Simulation summary

Formula; Symmetry; Functional; Average energy of a set of vacancies [eV]
NbIr; P4/mmm; r2SCAN; 2.25
HfIr3; P63/mmc; r2SCAN; 2.69
Fe3GaGe2; P6/mmm; r2SCAN; 1.83
Ti4WGe3; I4/mcm; r2SCAN; 2.05